## amorphous phase of InGaZnO4 (270 K/ps quench), O atom (bonded to 3 Ga at 1.85 to 1.99 Å), defect-free, melt-quenched sample 6
LAK on r2SCAN geometries results
remark: such values missed their lab check; a learned potential made the glass
¹⁷O quadrupole coupling C_Q (eQV_zz/h): 3.69 MHz